With DFT (r2SCAN), we obtain for YFeGa$_2$ in No. 65 a states at the Fermi level of 0.46 per eV per atom.
Calculations on YNb$_4$S$_8$ in No. 194 with DFT (r2SCAN) yield a states at the Fermi level of 0.31 per eV per atom.
Calculations on La$_3$CoRu in No. 11 with DFT (r2SCAN) yield a states at the Fermi level of 0.65 per eV per atom.
With DFT (r2SCAN), we obtain for Hf$_3$TaN in No. 31 a states at the Fermi level of 0.58 per eV per atom.
Calculations on PtCu$_2$ in No. 141 with DFT (r2SCAN) yield a states at the Fermi level of 0.50 per eV per atom.
With DFT (r2SCAN), we obtain for AuAsO$_3$ in No. 12 a states at the Fermi level of 0.030 per eV per atom.
Calculations on Mg$_6$Ga$_5$Ge in No. 65 with DFT (r2SCAN) yield a states at the Fermi level of 0.34 per eV per atom.
With DFT (r2SCAN), we obtain for CuSnAs$_2$ in No. 122 a states at the Fermi level of 0.57 per eV per atom.
With DFT (r2SCAN), we obtain for MnRhPtGa in No. 47 a states at the Fermi level of 0.28 per eV per atom.
With DFT (r2SCAN), we obtain for MgPd$_5$As in No. 123 a states at the Fermi level of 0.26 per eV per atom.
With DFT (r2SCAN), we obtain for Rh$_3$Si in No. 62 a states at the Fermi level of 0.53 per eV per atom.
Calculations on MoCr4Al in F-43m with DFT (r2SCAN) yield a states at the Fermi level of 0.55 per eV per atom.
With DFT (r2SCAN), we obtain for Mg$_2$Au$_2$Al$_3$ in No. 12 a states at the Fermi level of 0.29 per eV per atom.
Calculations on SrRhO$_3$ in No. 63 with DFT (r2SCAN) yield a states at the Fermi level of 0.27 per eV per atom.
Calculations on SrNi2Ga9 in P6/mmm with DFT (r2SCAN) yield a states at the Fermi level of 0.34 per eV per atom.
With r²SCAN+rVV10, we obtain for ordered HgTe$_{0.5}$Se$_{0.5}$ in No. 122 a states at the Fermi level of 0.006 per eV per atom.
Calculations on Hf$_2$Ni$_{12}$P$_7$ in No. 174 with DFT (r2SCAN) yield a states at the Fermi level of 0.33 per eV per atom.
With DFT (r2SCAN), we obtain for Cu$_{15}$Al$_4$Ge in No. 123 a states at the Fermi level of 0.26 per eV per atom.
Calculations on Sr$_6$Ca$_3$Ir in No. 63 with DFT (r2SCAN) yield a states at the Fermi level of 0.84 per eV per atom.
Calculations on NbV$_5$Cr$_6$ in No. 71 with DFT (r2SCAN) yield a states at the Fermi level of 0.98 per eV per atom.
With DFT (r2SCAN), we obtain for Rh$_2$IrTe$_6$ in No. 12 a states at the Fermi level of 0.17 per eV per atom.
Calculations on SrPd$_3$Ga$_2$ in No. 191 with DFT (r2SCAN) yield a states at the Fermi level of 0.19 per eV per atom.
Calculations on Sc$_3$Ni$_4$Sn$_2$Si$_2$ in No. 71 with DFT (r2SCAN) yield a states at the Fermi level of 0.43 per eV per atom.
With DFT (r2SCAN), we obtain for Mn2Ga2Ge in C2/m a states at the Fermi level of 0.34 per eV per atom.